First-principles data

formula	symmetry	case	method	remark	result
HgZn₂Te₃	No. 20	-	DFT (r2SCAN)	-	direction-averaged hole mass mh (harmonic mean) 0.173 m_e
HfZrMoRh	No. 99	at 6 GPa	DFT (r2SCAN)	-	lowest zone-centre optic mode frequency (negative when imaginary) 96.98 cm⁻¹
L21 MnCo₂Ti	-	-	revTPSS	doubtful: it includes the strain energy of another functional's geometry	formation energy -0.31 eV per atom
CsAcSe2	P63/mmc	-0.8% biaxial strain in the (11-20) plane	MACE-MPA-0 (machine-learned potential)	-	average volume per atom 39.2 Å³/atom
ordered In₀.₂₅Al₀.₅Ga₀.₂₅As₀.₅Sb₀.₅	No. 6	-	DFT (r2SCAN)	-	lowest zone-centre optic mode frequency (negative when imaginary) 44.50 cm⁻¹
NbCu3	Pm-3m	-	DFT (r2SCAN)	-	average volume per atom 13.6 Å³/atom
NbMoSSe3	P3m1	-	GFN1-xTB (tight binding)	doubtful: it relaxed to a cell whose proportions differ from the given one's by over 8%; without LO-TO splitting	highest Γ-point phonon frequency 350 cm⁻¹
Sc₂Se₂Te	No. 166	-	rVV10	-	elastic constant C13 15.63 GPa; elastic constant C33 46.15 GPa; elastic constant C44 9.50 GPa; Hill-averaged Poisson ratio 0.279